r2SCANh, of the electrons alone, at long wavelengths gives Cs1 O6 Sb1 Te1 [Imma, No. 74] a birefringence of 0.005 and a refr. index of 1.852.